Calculated properties

Within optB88-vdW//rev-vdW-DF2, SiH$_{3}$CH$_{3}$ on N(CH$_{3}$)$_{2}$-covered, Si-terminated TaSi$_{2}$(10-12) (N(CH$_{3}$)$_{2}$ coverage 3.9 nm⁻²) (in-plane cell area 1.53 nm²) (remark: a rough estimate, and no saddle) is found to have an energy required to push the molecule through the adsorbed layer, relative to the gas of 0.14 eV.
Within r2SCAN+rVV10, a wurtzite-phase GaN(0001) capacitor with RuO$_{2}$-terminated SrRuO$_{3}$(001) top and bottom electrodes shorted together (8-cation-layer film, cubic perovskite SrRuO$_{3}$ coherently strained to the film, monodomain) (remark: this method missed its lab check; an electrode reconstructed; an interface reacted; includes any change in the interface's bonding) is found to have a switching-induced shift of the electron injection barrier (P away from minus toward the electrode) of 1.23 eV and an eff. screening length of 0.043 angstrom.